{"formula": "NaSrBr3", "sg": "R-3", "case": "(10-17) face", "xc": "r2SCAN+rVV10", "surface energy [J/m²]": 0.2}
{"formula": "CuMn5S8", "sg": "F-43m", "xc": "r2SCAN", "volume [Å³ per atom]": 18}
{"formula": "Ti5TaOs4", "sg": "R-3m", "case": "(0001) surface", "xc": "r2SCAN", "surface energy [J/m²]": 2.7}
{"formula": "normal spinel CoGa2O4", "case": "start: r²SCAN", "xc": "G0W0@r2SCAN", "band gap by G0W0 from r2SCAN [eV]": 3.06, "least direct gap within one spin by G0W0 from r2SCAN [eV]": 3.27, "splitting of the conduction edge between the spins by G0W0 from r2SCAN [eV]": 0.00, "splitting of the valence edge between the spins by G0W0 from r2SCAN [eV]": 0.00, "observed": "optical gap 3.55 eV (single crystal, melt-grown bulk, ellipsometry)"}
{"formula": "Ag2Ga2SeS3", "sg": "C2", "xc": "AMSET (on r2SCAN's bands)", "mobility of electrons in the cell [cm²/(V s)]": 338.8, "mobility of holes in the cell [cm²/(V s)]": 25.8}
{"formula": "Fe7Si4O16", "sg": "P21/c", "xc": "r2SCAN+U", "shear modulus [GPa]": 61, "Young's modulus [GPa]": 160}
{"formula": "MnP-type MoAs", "xc": "r2SCAN", "energy of formation [eV per atom]": -0.3}
{"formula": "Cs4SiS4", "sg": "P42/nmc", "xc": "HSE06, with r2SCAN's spin-orbit correction", "calculated band gap in the cell [eV]": 3.68}
{"formula": "NbRu2", "sg": "P63/mmc", "xc": "r2SCAN", "net moment [μB per atom]": 0.0}
{"formula": "CaScSb", "sg": "I4/mmm", "xc": "r2SCAN", "remark": "the magnetic order is undecided", "largest atomic moment [μB]": 0.50, "magnetisation [T]": 0.11, "size of the spin polarisation at Fermi level [%]": 51, "lead of parallel spins over the best other order [meV per magnetic atom]": 1}
{"formula": "Mn2Pd3", "sg": "Cmcm", "case": "(001) face", "xc": "r2SCAN", "surface energy [J/m²]": 1.7}
{"formula": "HgCd2Se2S", "sg": "Cmc21", "xc": "G0W0@HSE06", "least direct gap by G0W0 from HSE06 [eV]": 1.55, "excess of the least direct gap over the band gap by G0W0 from HSE06 [eV]": 0.00}
{"formula": "Bi2SiO5", "sg": "Cmc21", "case": "(310) face", "xc": "r2SCAN+rVV10", "surface energy [J/m²]": 0.9}
{"formula": "Cu2InBS4", "sg": "I-4", "xc": "AFQMC on cohesion (with the RPA's size correction)", "cohesive energy by AFQMC [eV per atom]": 4.06, "share of the cohesive energy that comes from correlation [%]": 45}
{"formula": "Ge2Te3", "sg": "R-3m", "xc": "vdW-DF-cx", "energy of formation [eV per atom]": 0.0}
{"formula": "PdSi2", "sg": "Fm-3m", "xc": "r2SCAN", "density [g/cm³]": 5.63, "energy above competing phases [meV/atom]": 196, "cohesive energy [eV/atom]": 4.62, "states at Fermi level [per eV per atom]": 0.28}
{"formula": "Ba3MgTaNbO9", "sg": "P3m1", "case": "(11-20) face", "xc": "r2SCAN", "surface energy [J/m²]": 1.2}
{"formula": "LiC3H2N7·H2O", "sg": "P-1", "xc": "r2SCAN+rVV10", "shear modulus [GPa]": 11, "Young's modulus [GPa]": 29}
{"formula": "CsTb2CuSe4", "sg": "Cmcm", "xc": "r2SCAN", "density [g/cm³]": 6.27, "energy above competing phases [meV/atom]": -2}
{"formula": "ScAlCO", "sg": "P63mc", "xc": "diffusion Monte Carlo on cohesion (with LDA's fixed nodes, against r2SCAN)", "correction by diffusion Monte Carlo to the cohesive energy [eV per atom]": -0.03}
{"formula": "CuZn2AlS4", "sg": "I-42m", "case": "(110) face", "xc": "r2SCAN", "surface energy [J/m²]": 0.6}
{"formula": "Fe13Pt3", "sg": "Pm-3m", "case": "(110) face", "xc": "r2SCAN", "surface energy [J/m²]": 2.3}
{"formula": "chalcopyrite CuBSe2", "xc": "AFQMC on the volume (with the RPA's size correction and r2SCAN's curve)", "bulk modulus by AFQMC [GPa]": 101.9, "volume by AFQMC [Å³ per atom]": 16.76}
{"formula": "Ti3TlC", "sg": "Pm-3m", "xc": "r2SCAN", "largest atomic moment [μB]": 0.27, "magnetisation [T]": 0.00, "size of the spin polarisation at Fermi level [%]": 0.00, "lead of parallel spins over the best other order [meV per magnetic atom]": -6}